RhCuTe4 (space group P2/m), under 2 GPa by r2SCAN+SOC → calculated band gap 0.00 eV
ordered In0.5Ga0.5As0.25Sb0.75 (space group Pmm2) by HSE → calculated band gap 0.21 eV